{"formula": "InP", "sg": "F-43m", "case": "cleavage on the (111) plane, with a stepped cut in a cell of 8.35 × 8.35 Å at 60°", "xc": "PBEsol on rescaled r2SCAN geometries", "remark": "not checked against measurements; may depend on the slab's thickness", "relaxed W_sep (two-surface total, lowest-energy r2SCAN geometry found) [J m⁻²]": 1.668}
{"formula": "Ti3SiC2", "sg": "#194", "case": "Li diffusing by the vacancy mechanism, on the Si sublattice, in a pair with one Si vacancy", "xc": "r²SCAN", "remark": "not checked against measurements", "vacancy–solute binding energy, positive for attraction [eV]": -0.04}
{"formula": "Co", "sg": "#194", "case": "under [0001] uniaxial tensile stress", "xc": "GGA-PBEsol", "volume change at 1% tensile strain [%]": 0.6, "volume change at 2.5% tensile strain [%]": 1.5, "volume change at 5% tensile strain [%]": 3.1, "volume change at 7.5% tensile strain [%]": 4.7, "volume change at 10% tensile strain [%]": 6.5}
{"formula": "argutite (GeO2)", "case": "substitutional Tc on the Ge site (Tc_Ge), charge +2, spin 1/2, about D2h symmetry, nucleus: O with 1 Tc at 1.88 Å and 2 Ge at 1.96 Å, 1.88 Å from the atom with the most spin, mean of 2 alike", "xc": "r2SCAN on HSE06 geometries", "eQV_zz/h at the ¹⁷O nucleus [MHz]": 3.72, "net unpaired spin inside the atomic Voronoi polyhedron [electrons]": -0.012}